At the r²SCAN+rVV10 level, the reaction Cl* + H* → HCl(g) (recombinative desorption) at neighbouring atoms of two dimers in one row (Si-Cl and C-H) on otherwise uncovered silicon (001) surface with 2×1 periodicity (2.36 nm² cell) (remark: this method missed its lab check on barriers; a higher saddle may lie on the way; a state with two lone dangling bonds may have a lower, spin-polarized form; other bonds change too; the surface rearranged as it relaxed) shows an Ea of 2.60 eV, an energy barrier of the reverse surface reaction, from adsorbed products of 0.02 eV and an energetic span of the reaction path, desorption included (largest rise from any state to a later one) of 2.87 eV.

At the rev-vdW-DF2//r²SCAN+rVV10 level, the reaction W(CO)6 → W(CO)5* + CO* on clean (110) surface of tungsten (1.13 nm² cell) (remark: r2SCAN+rVV10 missed its lab check on barriers; a lower path may exist; other bonds change too; the adsorbed molecule has a nearly broken bond) shows an activation energy Ea referenced to the adsorbed state of 0.16 eV.

According to HSE06-D3(BJ)//r²SCAN+rVV10, the reaction O-SiMe3* + H → O-SiMe2* + CH4 (ligand's removal by a hydrogen atom; following O-H* + SiMe3(NMe2) → O-SiMe3* + HNMe2; the grafted Si is bonded to one O of the surface) on α-cristobalite SiO2(101) with 4.9 Q3 silanols (single Si-OH) per nm² (1.63 nm² cell) (remark: not checked against measurements; a lower path may exist) has an Ea (relative to the adsorbed state) of 1.00 eV, a relative energy of the transition state (zero = separated reactants) of 0.99 eV and an energy barrier of the reverse surface reaction, from adsorbed products of 1.75 eV.

At the HSE06-D3(BJ)//r²SCAN+rVV10 level, the ligand transfer F* + BCl3 → Cl* + BFCl2, which hands Cl to a top Hf atom (originally bonded to 5 F and 1 O) on amorphous HfO2 with 6.7 F per nm² (1.19 nm² cell) (remark: r2SCAN+rVV10 missed its lab check on barriers; a higher saddle may lie on the way; a lower path may exist; much of the barrier may be the way back from a partly reacted state; one patch of a glass that a learned potential made; the barrier may be largely the molecule's release from another site; the surface is metastable, as it has a lower form) shows an activation energy Ea, referenced to the adsorbed state of 1.31 eV, an apparent activation barrier relative to the separated reactants of -0.11 eV and a transition-state energy relative to the adsorbed products of 0.65 eV.